DFT results

Within r2SCAN, WGdO4Cl (No. 12) is found to have a ⟨V_Bader⟩(Gd) of 14.5 Å3, a ⟨V_Bader⟩(W) of 11.5 Å3, a ⟨V_Bader⟩(O) of 16.5 Å3 and a ⟨V_Bader⟩(Cl) of 31.4 Å3.